Calculated properties

DD-RSH-CAM gives lanthanum replacing magnesium (La$_\text{Mg}$) in ordered Mg$_{0.25}$Zn$_{0.75}$Se (P$\bar{4}$3m) (ordered alloy) a La–Se nearest-neighbour bond length for charge +1 of 2.83 Å and an off-center displacement of La (charge state +1) of 0.04 Å.